Computed values

V28O43 in P2, no. 3 / r2SCAN / density 4.79 g/cm³ / E_hull (compound itself excluded from the hull) 41 meV per atom / cohesive energy of the solid 6.18 eV/atom / density of states at the Fermi energy 0.21 per eV per atom
BaB5C2N2H3 in Pc, no. 7 / r2SCAN / density 3.10 g/cm³ / E_hull (compound itself excluded from the hull) 26 meV per atom / cohesive energy of the solid 5.66 eV/atom
Cs4Sc15S18 in R-3, no spin / r²SCAN+rVV10 / density 3.33 g/cm³ / cohesive energy of the solid 5.30 eV/atom / density of states at the Fermi energy 0.502 per eV per atom
Ti4NbN5 in C2/m / r2SCAN / density 6.04 g/cm³ / cohesive energy of the solid 6.69 eV/atom / density of states at the Fermi energy 0.413 per eV per atom
CeZr2N4 in C2/m, no. 12 / r2SCAN / density 6.78 g/cm³ / E_hull (compound itself excluded from the hull) 17 meV per atom / cohesive energy of the solid 6.67 eV/atom
Ca5Sn2As6 in C2/m / r2SCAN / density 4.01 g/cm³ / E_hull (compound itself excluded from the hull) 79 meV per atom / cohesive energy of the solid 3.58 eV/atom
Sr3Cu2Sn2P4 in R-3m / r²SCAN+rVV10 / density 4.96 g/cm³ / E_hull (compound itself excluded from the hull) -3 meV per atom / cohesive energy of the solid 4.01 eV/atom
BaSc4Te6 in P2/m, no. 10 / r2SCAN / density 5.11 g/cm³ / cohesive energy of the solid 4.39 eV/atom / density of states at the Fermi energy 0.399 per eV per atom
VW11O33 in P1 / r2SCAN / density 7.04 g/cm³ / E_hull (compound itself excluded from the hull) 27 meV per atom / cohesive energy of the solid 6.44 eV/atom / density of states at the Fermi energy 0.19 per eV per atom
Rb2AgTbCl6 in R-3, no spin / r²SCAN+rVV10 / density 3.73 g/cm³
In2Zr9N9 in I4/mmm, no. 139 / r2SCAN / density 7.09 g/cm³ / E_hull (compound itself excluded from the hull) 81 meV per atom / cohesive energy of the solid 6.62 eV/atom / density of states at the Fermi energy 0.33 per eV per atom
ScGaS3 in R3m, no. 160 / r²SCAN+rVV10 / density 3.31 g/cm³ / cohesive energy of the solid 4.79 eV/atom